{"compound": "N6TiY3Zr2", "space_group": "C2/m, #12", "method": "AM05", "remark": "doubtful: it includes the strain energy of another functional's geometry", "E_mix (ref. YTiN2 and YZrN2, both R-3m) [meV atom⁻¹]": 14.10}